[rMS-RPBEl] AuRhFe (P4/nmm): net magnetic moment μ = 1.05 μB per atom
[DFT (PBEsol)] CrPt12Sn3 (P4/mmm): net magnetic moment μ = 0.18 μB per atom
[DFT (PBEsol)] PtFeF6 (P-31c), collinear AFM, moments changing sign from one (0001) plane to the next: net magnetic moment μ = 0.00 μB per atom
[DFT (PBEsol)] Co2AuCu2In (P3m1), at 8 GPa: net magnetic moment μ = 0.33 μB per atom